Within r2SCAN+SOC, holes in AgBS2 in I-42d is found to have a Seebeck coefficient (1e+18 cm⁻³ doping, 600 K) of 767 uV/K, a Seebeck coefficient (1e+19 cm⁻³ doping, 600 K) of 569 uV/K, a Seebeck coefficient (1e+20 cm⁻³ doping, 600 K) of 372 uV/K and a Seebeck coefficient (1e+21 cm⁻³ doping, 600 K) of 189 uV/K.
Within r2SCAN+SOC, hole carriers in ordered Hf0.5Ti0.5O2 in P2/c, monoclinic is found to have a Seebeck coefficient (1e+18 cm⁻³ doping, 600 K) of 792 uV/K, a Seebeck coefficient (1e+19 cm⁻³ doping, 600 K) of 594 uV/K, a Seebeck coefficient (1e+20 cm⁻³ doping, 600 K) of 398 uV/K and a Seebeck coefficient (1e+21 cm⁻³ doping, 600 K) of 218 uV/K.
Electrons in CaCuScTe3 in P21/m was studied in r2SCAN+SOC (remark: The undoped crystal's own electrons and holes change the coefficient by 10 μV/K or more up to 10¹⁸ per cm³ at 300 K, up to 10¹⁹ at 600 K and up to 10²⁰ at 900 K, and the second set's often at heavier doping and lower temperature too. Those values hang on the gap, and on giving electrons and holes the same relaxation time. r2SCAN usually makes a gap too narrow. HSE06 gives these bands a gap of 0.70 eV), where its Seebeck coefficient (1e+18 cm⁻³ doping, 600 K) equals -55 uV/K, its Seebeck coefficient (1e+19 cm⁻³ doping, 600 K) equals -256 uV/K, its Seebeck coefficient (1e+20 cm⁻³ doping, 600 K) equals -149 uV/K and its Seebeck coefficient (1e+21 cm⁻³ doping, 600 K) equals -43 uV/K.
Within r2SCAN+SOC, hole carriers in metamunirite (sodium metavanadate) (remark: The holes are so heavy that they may hop rather than move in bands, which the calculation assumes) is found to have a Seebeck coefficient (1e+18 cm⁻³ doping, 600 K) of 898 uV/K, a Seebeck coefficient (1e+19 cm⁻³ doping, 600 K) of 700 uV/K, a Seebeck coefficient (1e+20 cm⁻³ doping, 600 K) of 501 uV/K and a Seebeck coefficient (1e+21 cm⁻³ doping, 600 K) of 303 uV/K.
CB electrons in gallium telluride Ga7Te10 in R32, rhombohedral was studied in HSE, where its Seebeck coefficient (1e+18 cm⁻³ doping, 600 K) equals -693 uV/K, its Seebeck coefficient (1e+19 cm⁻³ doping, 600 K) equals -495 uV/K, its Seebeck coefficient (1e+20 cm⁻³ doping, 600 K) equals -298 uV/K and its Seebeck coefficient (1e+21 cm⁻³ doping, 600 K) equals -107 uV/K.
Within HSE06+SOC, holes in calcium ferrite-type MgAl2O4 in Pnma is found to have a Seebeck coefficient (1e+18 cm⁻³ doping, 600 K) of 816 uV/K, a Seebeck coefficient (1e+19 cm⁻³ doping, 600 K) of 618 uV/K, a Seebeck coefficient (1e+20 cm⁻³ doping, 600 K) of 420 uV/K and a Seebeck coefficient (1e+21 cm⁻³ doping, 600 K) of 223 uV/K.
Within r2SCAN+SOC, hole carriers in Pb2CdO2Cl2 in C2/m, monoclinic is found to have a Seebeck coefficient (1e+18 cm⁻³ doping, 600 K) of 661 uV/K, a Seebeck coefficient (1e+19 cm⁻³ doping, 600 K) of 464 uV/K, a Seebeck coefficient (1e+20 cm⁻³ doping, 600 K) of 273 uV/K and a Seebeck coefficient (1e+21 cm⁻³ doping, 600 K) of 122 uV/K.
CB electrons in calcium telluride CaTe2 in I4/mcm, tetragonal was studied in r2SCAN+SOC (remark: The undoped crystal's own electrons and holes change the coefficient by 10 μV/K or more up to 10¹⁸ per cm³ at 300 K, up to 10¹⁹ at 600 K and up to 10²⁰ at 900 K, and the second set's often at heavier doping and lower temperature too. Those values hang on the gap, and on giving electrons and holes the same relaxation time. r2SCAN usually makes a gap too narrow. HSE06 gives these bands a gap of 0.58 eV), where its Seebeck coefficient (1e+18 cm⁻³ doping, 600 K) equals -86 uV/K, its Seebeck coefficient (1e+19 cm⁻³ doping, 600 K) equals -302 uV/K, its Seebeck coefficient (1e+20 cm⁻³ doping, 600 K) equals -348 uV/K and its Seebeck coefficient (1e+21 cm⁻³ doping, 600 K) equals -170 uV/K.
Holes in InAl2N3 in Cc was studied in HSE06+SOC, where its Seebeck coefficient (1e+18 cm⁻³ doping, 600 K) equals 746 uV/K, its Seebeck coefficient (1e+19 cm⁻³ doping, 600 K) equals 548 uV/K, its Seebeck coefficient (1e+20 cm⁻³ doping, 600 K) equals 351 uV/K and its Seebeck coefficient (1e+21 cm⁻³ doping, 600 K) equals 166 uV/K.
CB electrons in Cu2ZrSe2S in C2/m, monoclinic was studied in HSE06+SOC, where its Seebeck coefficient (1e+18 cm⁻³ doping, 600 K) equals -596 uV/K, its Seebeck coefficient (1e+19 cm⁻³ doping, 600 K) equals -398 uV/K, its Seebeck coefficient (1e+20 cm⁻³ doping, 600 K) equals -210 uV/K and its Seebeck coefficient (1e+21 cm⁻³ doping, 600 K) equals -43 uV/K.
Within HSE06+SOC, hole carriers in orthorhombic tin monosulfide in Pnma, orthorhombic is found to have a Seebeck coefficient (1e+18 cm⁻³ doping, 600 K) of 594 uV/K, a Seebeck coefficient (1e+19 cm⁻³ doping, 600 K) of 397 uV/K, a Seebeck coefficient (1e+20 cm⁻³ doping, 600 K) of 205 uV/K and a Seebeck coefficient (1e+21 cm⁻³ doping, 600 K) of 65 uV/K.
Hole carriers in InGeSe in R-3m, rhombohedral was studied in r2SCAN+SOC (remark: The undoped crystal's own electrons and holes change the coefficient by 10 μV/K or more up to 10¹⁸ per cm³ at 600 K and up to 10¹⁹ at 900 K, and the second set's often at heavier doping and lower temperature too. Those values hang on the gap, and on giving electrons and holes the same relaxation time. r2SCAN usually makes a gap too narrow. HSE06 gives these bands a gap of 0.72 eV), where its Seebeck coefficient (1e+18 cm⁻³ doping, 600 K) equals 438 uV/K, its Seebeck coefficient (1e+19 cm⁻³ doping, 600 K) equals 283 uV/K and its Seebeck coefficient (1e+20 cm⁻³ doping, 600 K) equals 118 uV/K.